Computed values

crystal & system & theory & remark & result \\
\hline
amorphous SiO2 with 4.1 OH per nm² & reaction [C4H9O3P]H* + Hf(MeCp)2Me(OMe) → [C4H9O3P]Hf(MeCp)2(OMe)* + CH4 (Hf(MeCp)2Me(OMe) = methoxo(methyl)bis(methylcyclopentadienyl)hafnium) at a full inhibitor layer of butylphosphonic acid (bound by BuPO3H2 + OH* → PC4H10O3* + H2O; 3.4 per nm²), less one molecule per cell,, 1.45 nm² cell & optB88-vdW//r2SCAN+rVV10 & not checked against measurements; one patch of a glass that a learned potential made; the slab has a lower form & reaction energy (from the separated reactants to the adsorbed products) -2.69 eV; reaction energy (from the separated reactants to the separated products) -2.40 eV \\
an extra Bi atom in fluorosilicate glass (SiOF) with 7% F & charge +3, Fermi level at mid-gap, mean over cells' lowest sites & r2SCAN+rVV10 on r2SCAN geometries & not checked against measurements; the glass is a bond-switching model & solution energy (against bulk Bi) 7.32 eV; solution energy (against a free Bi atom) 4.78 eV \\